DFT results

formula & symmetry & system & method & remark & magnetic moment [μB/atom] \\
\hline
tetragonal Co$_2$FePt(1 0 0) surface & I$\bar{4}$m2, no. 119 & 7.2 Å film & BEEF-vdW & - & 1.7 \\
tetragonal Cl$_6$Cs$_2$CuMn(1 0 0) surface & I4/mmm, no. 139 & 7.2 Å film & HSE06 & - & 0.4 \\
CoPtCu4Al & Pm & - & PBEsol & - & 0.2 \\
tetragonal IrO$_4$Rb$_4$(1 0 0) surface & I4/m, no. 87 & 12.2 Å film & r2SCAN & not the ground state & 0.3 \\